r²SCAN predicts that ScTiCoRh (P4mm) has a quadrupole coupling size (Ti) of 1.38 MHz, a highest NQR line (Ti) of 0.296 MHz, a field gradient Vzz (Co) of 1.28 ×10²¹ V/m², a field gradient's asymmetry (Co) of 0.00, a quadrupole coupling size (Co) of 13.0 MHz and a highest NQR line (Co) of 2.78 MHz.

r²SCAN gives Hf₄Mn (I4/m) a shear modulus of 46.4 GPa, a Young's modulus of 123 GPa, a Poisson ratio of 0.33, a density of 13 g/cm³, a hydrostatic bulk modulus of 119 GPa and a universal anisotropy index of 2.3.

r²SCAN+rVV10 gives C₁₄H₈CuF₄O₅ (P-1) a distance to the next valence band of its spin of 0.12 eV.

r²SCAN predicts that In4GaSn2 (R-3m) has a shear modulus of 9.5 GPa, a Young's modulus of 26.5 GPa, a Poisson ratio of 0.40, a density of 6.66 g/cm³, a hydrostatic bulk modulus of 43.6 GPa and a universal anisotropy index of 4.1.

r²SCAN predicts that BaPtAl₂ (Cmcm) has a theoretical band gap with spin-orbit coupling of 0.00 eV.

r²SCAN+U gives V₆O₇F₅ (P1) a hole mass (at 15° from the normal to the bc plane) of 2.0 m_e, a hole mass (at 15° from [01−1]) of 9.1 m_e and a hole mass (at 12° from [011]) of 20 m_e.

r²SCAN+U predicts that NiV3O8 (P1) has an other spins edge below the valence band top of 0.72 eV and an other spins edge above the conduction band bottom of 0.27 eV.

r²SCAN gives ThSi (Pnma) a resistivity times mean free path along worst axis of 29.1 ×10⁻¹⁶ Ω m².

r²SCAN+rVV10 predicts that C₇H₁₉CoN₁₂ (P-1) has a mean Bader basin volume (Co) of 8.0 Å³, a mean Bader basin volume (C) of 7.7 Å³, a mean Bader basin volume (N) of 13.1 Å³ and a mean Bader basin volume (H) of 5.4 Å³.

r²SCAN+rVV10 shifted to the HSE06 gap gives TlAcI (R-3m) a refractive index at 589 nm (across c) of 3.50 and a refractive index at 589 nm (along c) of 3.74.

r²SCAN+rVV10 predicts that Ba3CaLa2Te6 (C2/m) has a plasma frequency of 2.99 eV, a rms Fermi velocity of 5.78 ×10⁵ m/s, a resistivity times mean free path of 32.5 ×10⁻¹⁶ Ω m², a lowest plasma frequency of 2.84 eV, a highest plasma frequency of 3.06 eV and a resistivity times mean free path along best axis of 30.9 ×10⁻¹⁶ Ω m².

r²SCAN predicts that Sr₃Zn₂Sn₃ (Cmcm) has a field gradient Vzz (Zn) of -1.50 ×10²¹ V/m², a field gradient's asymmetry (Zn) of 0.31, a quadrupole coupling size (Zn) of 4.42 MHz and a highest NQR line (Zn) of 1.30 MHz.

r²SCAN+rVV10 gives Tl₆OSe₂ (C2/m) a volume of 27.9 Å³ per atom.

r²SCAN predicts that Ba₂Pd₅Au₅ (Pmmm) has a formation energy of -0.55 eV per atom.

HSE gives C11H12Cl2N2S2 (Fdd2) a theoretical least direct gap of 3.87 eV and a theoretical band gap with spin-orbit coupling of 3.81 eV.

r²SCAN+rVV10 gives YBiPdSe₃ (Cmcm) a plasma frequency of 0.58 eV, a rms Fermi velocity of 2.77 ×10⁵ m/s, a resistivity times mean free path of 432 ×10⁻¹⁶ Ω m², a lowest plasma frequency of 0.42 eV, a highest plasma frequency of 0.67 eV and a resistivity times mean free path along best axis of 316 ×10⁻¹⁶ Ω m².

r²SCAN shifted to the HSE06 gap + spin-orbit coupling gives Pb₃(AsO₄)₂ (R-3m) a refractive index at 589 nm (across c) of 2.24 and a refractive index at 589 nm (along c) of 2.29. When Pb3(AsO4)2 (P21/c) is measured, the refractive index is 2.14 (at 589 nm).

HSE gives tysonite-type BiF₃ a theoretical least direct gap of 6.91 eV, a theoretical band gap with spin-orbit coupling of 5.71 eV and a theoretical least direct gap with spin-orbit coupling of 5.82 eV.

r²SCAN+rVV10 gives SnC2O4 (C2/c) an electrons per atom (filled shells, Sn 5s) of 1.8, a band centre from the valence band top (filled shells, Sn 5s) of -3.51 eV, an electrons per atom (filled shells, Sn 5p) of 1.1, a band centre from the valence band top (filled shells, Sn 5p) of -3.65 eV, an electrons per atom (filled shells, C 2p) of 1.9 and a band centre from the valence band top (filled shells, C 2p) of -7.35 eV.

r²SCAN gives Ti2Ta4Nb5 (P-1) an elastic constant (C11) of 238 GPa, an elastic constant (C12) of 145 GPa, an elastic constant (C13) of 141 GPa, an elastic constant (C22) of 221 GPa, an elastic constant (C23) of 145 GPa and an elastic constant (C33) of 227 GPa.

r²SCAN predicts that NaScIn₂F₆ (R3m) has a nearest neighbours (Sc–F) of 2.02 Å, a nearest neighbours (Na–F) of 2.26 Å and a nearest neighbours (In–F) of 2.55 Å.

r²SCAN+U+rVV10 predicts that CuRe₂(NH₃)₄O₈ (P-1) has a magnetic moment of 0.04 μB per atom.

r²SCAN + spin-orbit coupling gives K₃Na₂TlCl₆ (C2/m) a r2SCAN gap with the coupling of 4.18 eV.

HSE gives Cs₃Mo₂Br₉ (P6₃/mmc) a sizes of the largest moments within atomic spheres (Mo) of 2.15 μB.